Simulation summary

formula	space group	system	functional	remark	result
TaOI2	-	neutral Ta vacancy in a sheet, 32-atom cell	DFT-PBEsol	doubtful: the cell isn't fully relaxed	total magnetization of the cell 0.000 Bohr magnetons; maximum local spin moment 0.000 Bohr magnetons
Ga₂Ca₂O₅	Ima2	C incorporated on the O sublattice (C_{O}) (4-fold site), on 1 of 20 sublattice sites	DFT-r2SCAN	-	total magnetization of the cell 2 Bohr magnetons